{"formula": "molybdenite (MoS2)", "sg": "No. 194", "case": "N_S-H_i associate, 2H phase, at the experimental lattice parameters, q = 0", "xc": "r2SCAN", "remark": "such values missed their lab check, which had only other elements", "initial-state Mo 3d binding-energy shift from the perfect crystal (mean over 3 atoms 2.4 Å from the defect's centre) [eV]": 0.06, "initial-state S 2p binding-energy shift from the perfect crystal (mean over 6 atoms 3.1 Å from the defect's centre) [eV]": -0.05, "initial-state S 2p binding-energy shift from the perfect crystal (one atom 3.2 Å from the defect's centre) [eV]": -0.05, "initial-state S 2p binding-energy shift from the perfect crystal (mean over 3 atoms 3.5 Å from the defect's centre) [eV]": 0.03, "initial-state Mo 3d binding-energy shift from the perfect crystal (one atom 4.0 Å from the defect's centre) [eV]": -0.03}
{"formula": "NHN* → NH* + N* on W(110)", "xc": "rev-vdW-DF2", "N-N distance in the transition state (breaking bond) [Å]": 1.77, "magnitude of the transition state's imaginary frequency (rigid slab) [cm-1]": 523, "net Bader charge on the adsorbate in the transition state [e]": -1.55, "zero-point correction to the forward barrier [eV]": -0.05}
{"formula": "step in which adsorbed CH3NC(CH3)O and adsorbed O react to give adsorbed CH3C(O)NCH2 and adsorbed OH on Ru(10-15)", "xc": "r2SCAN+rVV10//rev-vdW-DF2", "remark": "the same calculation in rev-vdW-DF2 missed its lab check", "activation barrier from the separately adsorbed reactants [eV]": 1.72}
{"formula": "the aqueous oxidation of the Ge-Si bond of Ge(SiH3)(OH)2-SiH3 (a cluster model of SiGe) by HO2⁻", "case": "4 further explicit waters, etchant at 1 mol/L, multistep oxidation", "xc": "ωB97M-V/SMD//B3LYP-D4", "remark": "this method missed its lab check; ωB97M-V's barriers for Ge and SiGe are far above those from measured etch rates", "gas-phase electronic part of the Gibbs energy barrier at 25 °C [kJ/mol]": -117.1, "continuum solvation part of the Gibbs energy barrier at 25 °C [kJ/mol]": 80.7, "zero-point part of the Gibbs energy barrier at 25 °C [kJ/mol]": 3.8, "thermal enthalpy part of the Gibbs energy barrier at 25 °C [kJ/mol]": 2.6, "entropic (-TΔS) part of the Gibbs energy barrier at 25 °C [kJ/mol]": 47.4}